- RuPtO4 (space group Cmmm): HSE06 hybrid DFT (remark: doubtful) calculated energy band gap 0.24 eV